MS2 gives HfAg2In (Fm-3m) a density of states within about 0.2 eV of the Fermi level of 0.343 states/eV per atom and a mean Fermi velocity of 7.180 10⁵ m/s.
DFT-r2SCAN predicts that infinite-layer CaCuO<sub>2</sub> (at 10 GPa) has a density of states within about 0.2 eV of the Fermi level of 0.167 states/eV per atom, a mean Fermi velocity of 6.911 10⁵ m/s, a Drude plasma energy (mean over directions) of 4.522 eV, a Drude plasma energy (in the basal plane) of 5.518 eV, a Drude plasma energy (along c) of 0.685 eV and a resistivity times mean free path, ρλ (mean over directions) of 17.49 10⁻¹⁶ Ω m².
AM05 predicts that Ti<sub>2</sub>AlN MAX phase (-2% biaxial strain in the (0001) plane) has a density of states within about 0.2 eV of the Fermi level of 0.449 states/eV per atom, an energy relative to the unstrained cell of 12.11 meV/atom and a mean in-plane stress, positive in tension of -7.661 GPa.
DFT (LDA) predicts that B2 ScMg (Pm-3m) has a density of states within about 0.2 eV of the Fermi level of 1.245 states/eV per atom, a mean Fermi velocity of 2.928 10⁵ m/s, a shear modulus (Hill average) of 29.88 GPa, a Young's modulus (Hill average) of 76.05 GPa, an elastic constant C11 of 70.38 GPa and an elastic constant C12 of 48.39 GPa.
WC predicts that MoPt2 (Immm) has a density of states within about 0.2 eV of the Fermi level of 0.622 states/eV per atom and a mean Fermi velocity of 5.262 10⁵ m/s.
DFT-PBE gives HfAl3 (Pm-3m) (on the lattice of HfIr3) a density of states within about 0.2 eV of the Fermi level of 0.402 states/eV per atom and a mean Fermi velocity of 8.439 10⁵ m/s.
DFT-PBE gives Cu (Fm-3m) a density of states within about 0.2 eV of the Fermi level of 0.298 states/eV per atom, a mean Fermi velocity of 10.90 10⁵ m/s, a Drude plasma energy (mean over directions) of 9.088 eV and a resistivity times mean free path, ρλ (mean over directions) of 6.527 10⁻¹⁶ Ω m². In experiments on it, the plasma energy is 9.3 eV (optical constants).
BLYP gives hcp Zn (P63/mmc) (at 20 GPa) a density of states within about 0.2 eV of the Fermi level of 0.247 states/eV per atom, a mean Fermi velocity of 11.51 10⁵ m/s, a Drude plasma energy (mean over directions) of 8.980 eV, a Drude plasma energy (in the basal plane) of 7.994 eV, a Drude plasma energy (along c) of 10.68 eV and a resistivity times mean free path, ρλ (mean over directions) of 8.577 10⁻¹⁶ Ω m². In experiments on Zn (P63/mmc) at ambient pressure, the plasma energy is 10.01 eV and the plasma energy is 10 eV.